Formula	Symmetry	System	Method	Remark	Result	lab value
GeSe2	P41212	-	HSEsol	-	theoretical VBM–CBM gap 1.77 eV	GeSe2 (amorphous): optical gap 2.2 eV (optical absorption)
lithium cobalt oxide	P6_3/mmc, No. 194	-	mBEEF	-	theoretical smallest direct gap 2.204 eV	-
La3LuSc2O9	P3m1	-2% biaxial strain in the (0001) plane	PBEsol	-	E_strain 9.144 meV/atom; mean in-plane stress (negative in compression) -5.308 GPa	-
Hf1 Nb2 O8 W1	Cmmm, No. 65	-	PBEsol	without LO-TO splitting	highest phonon wavenumber at q = 0 (without LO–TO splitting) 673 cm-1	-
As4 S3 Se2	C2/c, No. 15	uniaxial [100] strain of -3.6%, laterally clamped	HSE06+D3(BJ)	-	onset energy of strong light absorption (abs. coeff. 10/μm) 2.091 eV; R at 589 nm 34.33 %; RI at 589 nm 3.760; RI at 193 nm 2.076; k at 193 nm 1.913	-
Ga1 Mn1 Mo4 Se8	F-43m, No. 216	biaxially strained by -1% in the (111) plane	PBEsol	-	net magnetic moment μ 0.29 Bohr magnetons per atom	-
Ca1 Fe1 O1 Te1	P2_1/m, No. 11	biaxially strained by -2% in the (001) plane	r2SCAN	-	lattice constant a 4.009 Å; b 6.186 Å; cell length c 6.698 Å; crystal density 5.019 g/cm³; mean distance to the closest neighbouring atom 2.279 Å; minimum first-shell distance around Ca 2.285 Å	-
Zr3Nb3Ir2	Pmm2	+1.12% shear strain between [100] and [001]	LDA	-	density of states N(E) averaged over approximately EF ± 0.2 eV 0.853 states/eV per atom	-
Pu3Ge	P4mm	-	rev-vdW-DF2	doubtful: it includes the strain energy of another functional's geometry	ΔEf -0.55 eV atom⁻¹	-
Ge4 Ni2 Ru5	P3m1, No. 156	-	r2SCAN	-	density of states N(E) averaged over approximately EF ± 0.4 eV 0.718 states/eV per atom	-
Br1 H2 La1	R-3m, No. 166	-	DD-r2SCANH	-	theoretical VBM–CBM gap 3.88 eV	-
O16 Se1 Sr2 Te1 V4	C2/m, No. 12	at p = 6 GPa	r2SCAN	-	largest O–ligand distance in the first coordination shell 1.747 Å; ΔV/V -11.81 %	-
Cu1 Ge1 In1 S4	I-4, No. 82	-	PBEsol	-	arithmetic mean of the Voigt and Reuss shear moduli 21.70 GPa; polycrystalline Young's modulus (Hill) 55.36 GPa; C11 59.74 GPa; C12 24.09 GPa; C13 36.18 GPa	-
Al2 O5 Pb2	Immm, No. 71	-	evGW0@r2SCAN	-	theoretical VBM–CBM gap 3.92 eV	-
Bi1 Cu1 Ge1 Se1	R3m, No. 160	-	r2SCAN	-	density of states N(E) averaged over approximately EF ± 0.2 eV 0.102 states/eV per atom	-
2H-MoSSe	P63mc	-	RPA@r2SCAN	-	ΔEf -0.62 eV atom⁻¹	-